Computed values

With DFT-r2SCAN, we obtain for rhombohedral Ba-Mg-In compound BaMgIn2 (No. 166) (remark: metallic, and in good metals electrons carry most of the heat) a B/G of 1.55, a longitudinal wave speed c_L of 3.50 km/s, a transverse sound velocity of 2.06 km/s, an average elastic wave velocity v_m of 2.29 km/s, a T_Debye of 213 K and a minimum lattice contribution to the thermal conductivity of 0.41 W/m-K.
With DFT-HSE06, we obtain for triclinic MnCr3P6Te2O24 (No. 1) a computed E_g^dir of 1.70 eV and a computed band gap including spin-orbit coupling of 1.57 eV.